{"formula": "Pt3MgO6", "sg": "#65", "case": "element: Mg", "xc": "harmonic phonons in HSE06 (as a correction to r2SCAN's)", "lowest optical phonon at Γ (negative if imaginary) by HSE06 [cm⁻¹]": 137, "highest phonon at Γ without the LO shift by HSE06 [cm⁻¹]": 776, "lowest phonon among the waves that double the cell (negative if imaginary) by HSE06 [cm⁻¹]": 49, "most imaginary phonon (negative, or 0 if there is none) by HSE06 [cm⁻¹]": 0, "top of the phonon spectrum by HSE06 [cm⁻¹]": 810, "mean phonon frequency by HSE06 [cm⁻¹]": 417}
{"formula": "V2P2O7", "sg": "#12", "case": "element: V", "xc": "harmonic phonons in HSE06 (as a correction to r2SCAN's, with PBEsol+U's Born charges)", "lowest optical phonon at Γ (negative if imaginary) by HSE06 [cm⁻¹]": 120, "highest phonon at Γ without the LO shift by HSE06 [cm⁻¹]": 1175, "lowest phonon among the waves that double the cell (negative if imaginary) by HSE06 [cm⁻¹]": -14, "top of the phonon spectrum by HSE06 [cm⁻¹]": 1254}